Simulation summary

With r2SCAN, we obtain for GaPt$_{3}$ (I4/mcm) a reflectance (450 nm) of 62 %, a reflectance (550 nm) of 61 %, a reflectance (633 nm) of 59 % and a reflectance (650 nm) of 58 %.
Calculations on Mn2Co2RhPtAl2 (P-4m2) with r2SCAN yield a reflectance (450 nm) of 47 %, a reflectance (550 nm) of 48 %, a reflectance (633 nm) of 45 % and a reflectance (650 nm) of 45 %.
Calculations on Ca$_{2}$In$_{3}$Ir$_{2}$Mg (Cm) with r2SCAN yield a reflectance (450 nm) of 47 %, a reflectance (550 nm) of 51 %, a reflectance (633 nm) of 54 % and a reflectance (650 nm) of 55 %.
With r2SCAN, we obtain for HfPTe (Immm) a reflectance (450 nm) of 40 %, a reflectance (550 nm) of 39 %, a reflectance (633 nm) of 38 % and a reflectance (650 nm) of 38 %.
With r2SCAN, we obtain for Au$_{2}$CaZn$_{3}$ (P6/mmm) a reflectance (450 nm) of 73 %, a reflectance (550 nm) of 78 %, a reflectance (633 nm) of 83 % and a reflectance (650 nm) of 84 %.
With r2SCAN, we obtain for In$_{2}$PdSc (Cmcm) a reflectance (450 nm) of 48 %, a reflectance (550 nm) of 51 %, a reflectance (633 nm) of 51 % and a reflectance (650 nm) of 53 %.
Calculations on CaLaZnGe (F-43m) with r2SCAN yield a reflectance (450 nm) of 64 %, a reflectance (550 nm) of 53 %, a reflectance (633 nm) of 42 % and a reflectance (650 nm) of 42 %.
With r2SCAN, we obtain for Ca4Zr3TaN8 (R-3m) a reflectance (450 nm) of 31 %, a reflectance (550 nm) of 23 %, a reflectance (633 nm) of 17 % and a reflectance (650 nm) of 16 %.
With r2SCAN, we obtain for Ag$_{5}$Au$_{2}$Zn (Pbam) a reflectance (450 nm) of 77 %, a reflectance (550 nm) of 80 %, a reflectance (633 nm) of 92 % and a reflectance (650 nm) of 93 %.
Calculations on InSe$_{2}$Zr (P-3m1) with r2SCAN+rVV10 yield a reflectance (450 nm) of 33 %, a reflectance (550 nm) of 41 %, a reflectance (633 nm) of 34 % and a reflectance (650 nm) of 32 %.
With r2SCAN, we obtain for V3WMo4 (P4/mmm) a reflectance (450 nm) of 56 %, a reflectance (550 nm) of 58 %, a reflectance (633 nm) of 59 % and a reflectance (650 nm) of 60 %.
Calculations on Pd$_{2}$SbZr (P6$_{3}$/mmc) with r2SCAN yield a reflectance (450 nm) of 47 %, a reflectance (550 nm) of 45 %, a reflectance (633 nm) of 48 % and a reflectance (650 nm) of 48 %.
With r2SCAN, we obtain for NbZn$_{5}$Zr$_{6}$ (Immm) a reflectance (450 nm) of 54 %, a reflectance (550 nm) of 54 %, a reflectance (633 nm) of 54 % and a reflectance (650 nm) of 53 %.
Calculations on BaPd5Ag7 (Imm2) with r2SCAN yield a reflectance (450 nm) of 48 %, a reflectance (550 nm) of 52 %, a reflectance (633 nm) of 56 % and a reflectance (650 nm) of 57 %.
With r2SCAN, we obtain for CoTi$_{5}$Zn$_{4}$ (P4/mmm) a reflectance (450 nm) of 50 %, a reflectance (550 nm) of 50 %, a reflectance (633 nm) of 52 % and a reflectance (650 nm) of 53 %.
With r2SCAN, we obtain for Ba$_{2}$PPt$_{5}$ (I4mm) a reflectance (450 nm) of 46 %, a reflectance (550 nm) of 48 %, a reflectance (633 nm) of 50 % and a reflectance (650 nm) of 49 %.
Calculations on Ba2Cu5Zn12 (R-3m) with r2SCAN yield a reflectance (450 nm) of 68 %, a reflectance (550 nm) of 70 %, a reflectance (633 nm) of 68 % and a reflectance (650 nm) of 68 %.
Calculations on AmNaO$_{2}$ (I4$_{1}$/amd) with r2SCAN yield a reflectance (450 nm) of 11 %, a reflectance (550 nm) of 7 %, a reflectance (633 nm) of 3 % and a reflectance (650 nm) of 2 %.
With r2SCAN, we obtain for Ir$_{4}$Mg$_{3}$Zr (P4/mmm) a reflectance (450 nm) of 52 %, a reflectance (550 nm) of 61 %, a reflectance (633 nm) of 58 % and a reflectance (650 nm) of 57 %.
With r2SCAN, we obtain for NiPd$_{2}$Sn$_{4}$ (C2/m) a reflectance (450 nm) of 61 %, a reflectance (550 nm) of 62 %, a reflectance (633 nm) of 62 % and a reflectance (650 nm) of 61 %.
With r2SCAN, we obtain for BGe$_{2}$Ru$_{3}$Zr$_{3}$ (P-62m) a reflectance (450 nm) of 50 %, a reflectance (550 nm) of 56 %, a reflectance (633 nm) of 56 % and a reflectance (650 nm) of 55 %.
With r2SCAN+rVV10, we obtain for YbPo (Fm-3m) a reflectance (450 nm) of 28 %, a reflectance (550 nm) of 22 %, a reflectance (633 nm) of 21 % and a reflectance (650 nm) of 21 %.
With r2SCAN, we obtain for Ir$_{2}$S$_{2}$Y$_{7}$ (Imm2) a reflectance (450 nm) of 35 %, a reflectance (550 nm) of 40 %, a reflectance (633 nm) of 43 % and a reflectance (650 nm) of 44 %.
With r2SCAN, we obtain for hP6-tungsten diboride a reflectance (450 nm) of 46 %, a reflectance (550 nm) of 53 %, a reflectance (633 nm) of 53 % and a reflectance (650 nm) of 53 %.